Simulation summary

Formula & Space group & Case & Method & Substitution energy [eV] \\
\hline
Mg2TiSiN4 & Pmn2_1, #31 & substitutional O on the N site (O_N) (site 1 of 3), 1 in every 16 substituted & GGA-PBEsol & -1.60 \\